{"formula": "InGaAl4N6", "sg": "Cm", "xc": "MACE-MPA-0 (machine-learned potential)", "G_Hill [GPa]": 98.76, "Young's modulus (Voigt–Reuss–Hill average) [GPa]": 249.1, "highest Γ-point phonon frequency of the simulation cell [cm^-1]": 772.8, "energy relative to the composition-weighted average of GaAl2N3 and InAl2N3 in their Cm forms [meV/atom]": 13.10}
{"formula": "Si3As4", "sg": "P-43m", "xc": "PBE", "G_Hill [GPa]": 38.13, "Young's modulus (Voigt–Reuss–Hill average) [GPa]": 93.77, "elastic tensor component C11 [GPa]": 96.32, "elastic tensor component C12 [GPa]": 38.48, "elastic tensor component C44 [GPa]": 45.89, "polycrystalline Poisson's ratio ν (Hill average)": 0.229}